Calculations on the band of the bend of OH bonded to Si (one mode per cell) at the reacting site before the step O-H* + SiMe3(NMe2) → O-SiMe3* + HNMe2 on α-quartz SiO2(10-10) with 7.6 vicinal silanols per nm² (1.3 nm² cell) with rev-vdW-DF2 (remark: not checked against measurements) yield an infrared intensity per cell for polarization perpendicular to the surface of 17 km/mol.

Calculations on the band of the O-H stretch of OH bonded to Si (one mode per cell) at the reacting site after the step O-H* + MoO2Cl2 → O-MoO2Cl* + HCl on Si(111), with one OH on each top Si atom (1.2 nm² cell) with r2SCAN+rVV10 (remark: not checked against measurements; an idealized termination; the product may have lower forms) yield an infrared intensity per cell for polarization perpendicular to the surface of 12 km/mol.

With GGA-PBEsol, we obtain for the band of the rock of NH2 bonded to Si (one mode per cell) at the reacting site before the step N-HfCl2(NH2)* + NH3 → N-HfCl(NH2)2* + HCl (earlier: HfCl4 binds at N-H and loses Cl as HCl, then NH3 replaces the grafted group's Cl with NH2, releasing HCl) on β-Si3N4(0001) with 6.0 NH2 and 6.0 NH per nm² (1.5 nm² cell) (remark: not checked against measurements; less sure, as it couples to atoms that were held; rough, from few k-points) an IR intensity per cell summed over both in-plane directions of 98 km/mol.

With r2SCAN+rVV10, we obtain for the band of the torsion of CH3 bonded to C (3 modes per cell) at the reacting site after the step SiH3(NiPr2) → SiH3* + NiPr2* on bare Mo(110) (1.1 nm² cell) (remark: not checked against measurements; the product may have lower forms) an infrared intensity per cell for polarization perpendicular to the surface of 0.0 km/mol.

With rev-vdW-DF2, we obtain for the band of the bend of CH bonded to two C and Ru (mixed with the skeletal bend at CH bonded to two C and Ru; the 7th highest in wavenumber of 7 such; 10 modes per cell) at the reacting site after the step RuCp2 → Ru(C5H5)* + C5H5* on Ru(0001) with a (2×2) O adlayer at quarter-monolayer coverage in hcp hollows (1.0 nm² surface cell) (remark: not checked against measurements; another conformer than in r2SCAN+rVV10; the product may have lower forms) an infrared intensity per cell for polarization perpendicular to the surface of 25 km/mol.

Calculations on the band of the O-H stretch of OH bonded to two Hf and Mo (one mode per cell) at the reacting site after the step O-H* + MoO2Cl2 → O-MoO2Cl* + HCl on HfO2(001) (monoclinic, hydroxylated, 7.6 bridging OH/nm²) (1.1 nm² surface cell) with GGA-PBEsol (remark: not checked against measurements; the product may have lower forms; rough, from few k-points) yield an IR intensity per cell summed over both in-plane directions of 170 km/mol.